According to DD-RSH-CAM, a Mg atom occupying an In lattice site in cubic spinel cadmium indium oxide (Mg doping level: 25%) has a calculated width of the largest electronic gap close to E$_{F}$ of 2.173 eV, a calculated energy gap between occupied and unoccupied states of 0.000 eV, a net spin magnetisation per cell of 1 Bohr magnetons and a largest atomic spin magnetic moment of 0.162 Bohr magnetons.
At the PBEsol level, the neutral Te vacancy (site 1 of 6) in triclinic Cd$_{3}$Hg$_{2}$ZnTe$_{6}$ (cadmium mercury zinc telluride) (P1, No. 1) (36 atoms/cell) shows a calculated width of the largest electronic gap close to E$_{F}$ of 0.727 eV and a calculated energy gap between occupied and unoccupied states of 0.727 eV.
According to DSH, monoclinic ordered Cs$_{0.5}$K$_{1.5}$AuSb (Pm, No. 6) has a calculated width of the largest electronic gap close to E$_{F}$ of 1.734 eV and a calculated energy gap between occupied and unoccupied states of 1.734 eV.
At the r2SCAN-L level, a La atom occupying a Sr lattice site in monoclinic Sr$_{2}$PdTeO$_{6}$ (C2/m, No. 12) (1-in-6 replacement) shows a calculated width of the largest electronic gap close to E$_{F}$ of 1.311 eV and a calculated energy gap between occupied and unoccupied states of 0.000 eV.
At the r2SCAN level, molybdic oxide-II shows a calculated width of the largest electronic gap close to E$_{F}$ of 2.305 eV and a calculated energy gap between occupied and unoccupied states of 2.305 eV. Measurements on MoO3 (Pnma) find an optical gap of 3.05 eV (approximate).
According to HISS, orthorhombic zinc metasilicate (Ibam, No. 72) (remark: doubtful: a label or description may not fit the structure that was computed) has a calculated width of the largest electronic gap close to E$_{F}$ of 6.370 eV and a calculated energy gap between occupied and unoccupied states of 6.370 eV.
According to PBEsol, a Pd atom occupying a Ca lattice site in brownmillerite-type C2A (Pd doping level: 6.25%) (remark: doubtful) has a calculated width of the largest electronic gap close to E$_{F}$ of 1.866 eV.
According to HSE06, triclinic ordered Si$_{0.5}$Ge$_{0.5}$ (P1, No. 1) has a calculated width of the largest electronic gap close to E$_{F}$ of 1.068 eV and a calculated energy gap between occupied and unoccupied states of 1.068 eV. As measured, Si0.5Ge0.5 (alloy, amorphous) has an optical gap of 1.45 eV (film, hydrogenated a-Si,Ge:H, about 50 at.% Ge, glow discharge, Tauc plot).
At the PBEsol level, monoclinic Cd$_{3}$Zn$_{3}$S$_{2}$Se$_{4}$ (Cm, No. 8) shows a calculated width of the largest electronic gap close to E$_{F}$ of 0.940 eV and a calculated energy gap between occupied and unoccupied states of 0.940 eV.
At the HSE06 level, a Be atom occupying a Bi lattice site in hexagonal Bi$_{2}$Ge$_{3}$O$_{9}$ (P6$_{3}$/m, No. 176) (1-in-4 replacement) shows a calculated width of the largest electronic gap close to E$_{F}$ of 4.764 eV and a calculated energy gap between occupied and unoccupied states of 0.000 eV.
At the HLE17 level, a neutral Sb-on-In antisite defect in orthorhombic InSb$_{3}$S$_{6}$ (Cmc2$_{1}$, No. 36) (40 atoms/cell) shows a calculated width of the largest electronic gap close to E$_{F}$ of 1.368 eV and a calculated energy gap between occupied and unoccupied states of 1.368 eV.
According to r2SCANh, Mg2SiO4 (Cmc21) has a calculated width of the largest electronic gap close to E$_{F}$ of 6.719 eV and a calculated energy gap between occupied and unoccupied states of 6.719 eV. When Mg2SiO4 (forsterite, Pnma) is measured, the band gap is 8.8 eV.